First-principles data

compound	space group	system	method	calculated band gap [eV]
tetragonal Ga2SiO	I-42d, no. 122	in the unit cell of Al2SiO	BEEF-vdW	0.00
tetragonal VMoNi8	P4/m, no. 83	+1.6% uniaxial deformation along [100]	TM	0.00